Formula & Space group & System & Functional & Density of states within about 0.4 eV of the Fermi level [states/eV per atom] \\
\hline
MgLa2Zn4In3 & C222 & Cd substituting for In (4-fold site), 1 in 9 & MS0 & 0.407 \\